Simulation summary

| Formula | Space group | Method | Drude plasma frequency [eV] | v_F,rms [×10⁵ m/s] | Bulk resistivity × electron mean free path [×10⁻¹⁶ Ω m²] | Lowest Drude plasma frequency [eV] | Highest plasma frequency ω_p in any direction [eV] | Product of resistivity and electron mean free path along the most favourable axis [×10⁻¹⁶ Ω m²] |
|---|---|---|---|---|---|---|---|---|
| orthorhombic Ni5PtAl6 | #65 | DFT (r2SCAN) | 6.18 | 6.91 | 9.19 | 6.05 | 6.26 | 8.89 |
| orthorhombic Mn3Rh4Al | #47 | DFT (r2SCAN) | 3.69 | 3.85 | 16.1 | 1.29 | 5.08 | 8.51 |
| tetragonal YGeS | #139 | DFT (r2SCAN) | 5.46 | 8.78 | 17.2 | 1.15 | 6.64 | 11.9 |
| orthorhombic Cu4TeSe5 | #59 | DFT (r2SCAN) | 2.91 | 3.28 | 20.0 | 2.89 | 2.93 | 19.3 |